Computed values

InGaZnO₄ (amorphous), O atom (bonded to 1 In, 1 Ga and 1 Zn; 2.93 Å from the defect) at an O vacancy (charge +2; the missing O was bonded to 2 In, 1 Ga and 1 Zn; nearest metals Zn at 2.5 Å, In at 2.5 Å, Ga at 2.7 Å, In at 2.8 Å and Zn at 3.1 Å) by r2SCAN (remark: not checked against measurements; a learned potential made the glass; without the cell's charged background, about 0.2 eV higher per unit of positive charge; with the core hole its sign may differ) -> initial-state O 1s core-level binding energy shift relative to the O average in the defect-free film 0.15 eV, initial-state contribution to the O 1s binding energy shift, referenced to the same atom with no defect present 0.30 eV